First-principles data

HSE06 ΔSCF on r²SCAN+rVV10 geometries gives a C atom (in C6H17HfN2; bonded to 3 H and C; one of 2 alike) of the adsorbed product of the step O-Hf(NEtMe)3* + H2 → O-HfH(NEtMe)2* + HNEtMe (earlier: Hf(NEtMe)4 binds at O-H and loses NEtMe as HNEtMe) on α-cristobalite SiO₂(101) with 4.9 Q³ silanols/nm² (surface coverage 0.61 nm⁻²) (remark: not checked against measurements; the product may have lower forms) a C 1s core-level shift (CLS) relative to the C atom with 3 H and one C as nearest neighbors in the free Hf(NEtMe)4 molecule of -0.37 eV.